{"compound": "CaCuP", "space_group": "P63/mmc", "method": "PET-OMAD-S (machine-learned potential)", "cell volume per atom [Å³/atom]": 17.8}
{"compound": "ordered Ca0.5Sr0.5ZrO3", "space_group": "Amm2", "method": "PBE", "a [angstrom]": 8.277, "unit-cell edge length b [angstrom]": 5.843, "unit-cell parameter c [angstrom]": 6.022, "mass density [g/cm3]": 4.632, "average nearest-neighbor distance ⟨d_NN⟩ [angstrom]": 2.121, "smallest separation between any zirconium atom and another atom [angstrom]": 2.027}
{"compound": "PtMn", "space_group": "P4/mmm", "system": "biaxially strained by +1% in the (110) plane, cell otherwise fixed", "method": "PBEsol", "remark": "not the ground state", "average nearest-neighbor distance ⟨d_NN⟩ [angstrom]": 2.695, "shortest Mn nearest-neighbour distance [angstrom]": 2.695, "longest Mn bond length in the first coordination shell [angstrom]": 2.879}
{"compound": "B2 CoAl", "space_group": "Pm-3m", "system": "+2% uniaxial strain along [111]", "method": "r2SCAN", "lowest optical-branch frequency at the BZ center (negative for an imaginary mode) [cm-1]": 320.6}